Computed values

According to PET-OMat-S (machine-learned potential), ordered TlGaSe0.5Te1.5 [Pmm2] (at 4.5 gigapascals) has a volume of 26.3 Å³ per atom.